Compound & System & Method & Remark & Result \\
\hline
WOF$_3$* → WF$_3$* + O* on W(110) & - & harmonic transition-state theory on optB88-vdW//rev-vdW-DF2 & the same calculation in rev-vdW-DF2 missed its lab check on barriers; the barrier may be too low, as DFT didn't follow the whole path & log₁₀ of the forward rate constant k$_f$ (s⁻¹) at 200 °C 5.4; log₁₀ of the forward rate constant k$_f$ (s⁻¹) at 300 °C 6.7; log₁₀ of the forward rate constant k$_f$ (s⁻¹) at 400 °C 7.5; log10 of the site-normalized backward rate constant in s⁻¹ at unit coverages, 300 °C 3.0 \\
amorphous HfO$_2$ with 6.7 OH per 100 Å² of surface & reaction HCOOH → O2CH* + H* (by O-H scission), 1.19 nm² surface unit cell, gas-phase pressure of 10 Pa & transition-state theory on ωB97M-V//r2SCAN+rVV10 & r2SCAN+rVV10 missed its lab check on sticking probabilities; one patch of a glass that a learned potential made; the saddle may be that of another motion; with estimated vibrations & log10 k$_{fwd}$ (k$_{fwd}$ in s⁻¹, adsorbed reactant) at 250 °C 8.7 \\
reaction CH2CH* → CH2* + CH* on Si/Ti-terminated C54-TiSi2(131) (axes a < b < c) & - & optB88-vdW//rev-vdW-DF2 & not checked against measurements & energy of reaction with all species adsorbed separately -0.13 eV \\
TS1 for Si–O cleavage by H$_2$SO$_4$ in the SiO$_2$ cluster model Si(OSiH$_3$)$_3$-OH in aqueous solution & 3 further explicit waters, etchant at 1 mol/L, its parts already together, associative path; at this point: Si-O forms and H transfer & ωB97M-V/SMD//B3LYP-D4 & - & Wiberg bond index of the Si–O bond to the leaving group 0.49; IAO partial charge of the central Si 1.90 e; IAO charge on the leaving O -0.72 e; Wiberg bond index (WBI) for the incipient Si–O bond 0.26 \\
single Ir adatom at an A-type step on Ir(111) with Mg in every other edge site & - & transition-state theory on r2SCAN+rVV10 & this method missed its lab check on barriers; the adatom is metastable, as it's lower once it enters or rearranges the surface; the added element's arrangement is assumed & step-edge diffusion hop rate per path along the lower side of the step at 25 °C 1.7e-12 s⁻¹; step-edge diffusion hop rate per path along the lower side of the step at 100 °C 1.3e-07 s⁻¹; step-edge diffusion hop rate per path along the lower side of the step at 250 °C 0.049 s⁻¹; step-edge diffusion hop rate per path along the lower side of the step at 400 °C 60 s⁻¹ \\
β-phase Si$_3$N$_4$(0001) (areal densities: OH 6.0 nm⁻², NH 6.0 nm⁻²) & ordered monolayer of the silanetriol C8H20O3Si (O-H* + R-Si(OH)3 → O-Si(OH)2R* + H2O, R = octyl), molecular coverage 4 nm⁻², 2 per periodic cell & rev-vdW-DF2 & this kind of calculation missed its lab check; the silanes aren't cross-linked & adlayer thickness from the outermost atom of the uncoated surface to that of the adsorbates, disregarding hydrogen 10.3 angstrom \\
α-cristobalite SiO2(101) with 4.9 single silanols per nm² & reaction O-H* + GeMe4 → O-GeMe3* + CH4 (first ligand exchange), 1.63 nm² cell & HSE06-D3(BJ)//r2SCAN+rVV10 with a ωB97M-V cluster correction & not checked against measurements & reactant E$_{ad}$ (negative for exothermic adsorption) -0.51 eV; ΔE from infinitely separated reactants to infinitely separated products -1.22 eV; net energy change for adsorption plus surface reaction, starting from separated reactants and excluding product desorption -1.38 eV; energy required to desorb the gaseous product 0.16 eV \\
hydroxyl-covered (0001) face of alpha-Al$_2$O$_3$ bearing 15.3 bridged OH groups per square nanometre & C atom (in C2H5S; bonded to 3 H and C) of the adsorbed product of the step OH* + EtSH → SEt* + H2O, 0.73 nm⁻² coverage & r2SCAN ΔSCF on r2SCAN+rVV10 geometries & not checked against measurements; the product may have lower forms & C 1s core-level shift vs. C bonded to 3 H and C in gaseous EtSH -1.73 eV; initial-state part of the C 1s shift (relative to C bonded to 3 H and C in gaseous EtSH) -0.71 eV; final-state (screening) part of the C 1s shift (relative to C bonded to 3 H and C in gaseous EtSH) -1.02 eV \\